DFT results

GFN1-xTB (tight binding) gives Ge3C in R-3m a volume of 19.1 Å³/atom.
PET-OMAD-S (machine-learned potential) gives AlCuNiTi in F-43m, no. 216 (at 4 GPa) a volume of 12.4 Å³/atom.
PBEsol predicts that Cd4S4SeZn in R3m, no. 160 (+1.2% biaxial strain in the (0001) plane) has a volume of 24.5 Å³/atom.
LDA gives N2Te in Fd-3m, no. 227 a volume of 25.5 Å³/atom.
HSE06 gives As4CoZr2 in P-4m2, no. 115 a volume of 17.7 Å³/atom.
r2SCAN predicts that Al3Ga2InN6 in P3m1, no. 156 has a volume of 11.5 Å³/atom.
PET-OMAD-S (machine-learned potential) gives CdMg3O4 in P3m1, no. 156 a volume of 13.0 Å³/atom.
HSE06 gives AgAu3 in P-6m2, no. 187 a volume of 17.6 Å³/atom.
PBEsol gives Mo2V in I4/mmm, no. 139 a volume of 14.5 Å³/atom.
PBEsol predicts that Mg3N4SnSr in Cm, no. 8 (+0.75% biaxial strain in the (001) plane) has a volume of 14.2 Å³/atom.
AM05 gives AuInNiPd in Pmmm, no. 47 (-1% biaxial strain in the (001) plane) a volume of 15.2 Å³/atom.
WC gives AuBaMg2Si in I4mm, no. 107 a volume of 24.0 Å³/atom.
PBEsol gives GaGe in P4/nmm, no. 129 a volume of 18.2 Å³/atom.
MS-B86bl gives HfN2Zn in I-42d, no. 122 a volume of 13.6 Å³/atom.
r2SCAN+SOC gives Ti2TaGeSi5 in C2 a volume of 14.4 Å³/atom.
PBEsol predicts that Sc4In3N7 in R-3m has a volume of 11.7 Å³/atom.